compound, space group, functional, volume-normalised absorption cross-section of a small spherical particle in water over 400–700 nm [μm²/μm³], volume-normalised absorption cross-section of a small spherical particle in water over 700–1350 nm [μm²/μm³]
Y2NbRh5Zn2, P4/mbm, DFT-r2SCAN, 15, 4.0
Sr2Pt3SnGe4, P-4m2, DFT-r2SCAN, 21, 6.5
V3MnAl2, P4mm, DFT-r2SCAN, 9.8, 2.9
CaNi4Sn12, Im-3, DFT-r2SCAN, 11, 3.4